First-principles data

We ran r2SCAN meta-GGA on wurtzite-kesterite CZTS and found that its net magnetization is 0.00 μ_B/atom. We ran r2SCAN+rVV10 on ZrCuBi in #194 and found that its net magnetization is 0.00 μ_B/atom. We ran r2SCAN, of the electrons alone on KTlTe2 in #194 and found that its birefringence magnitude is 0.059 and its refractive index is 2.534. We ran r2SCAN meta-GGA on MgMn2H in I-4m2 and found that its rms Fermi velocity is 5.72 10⁵ m/s and its ω_p²(majority spin) − ω_p²(minority spin) is 9.7 eV².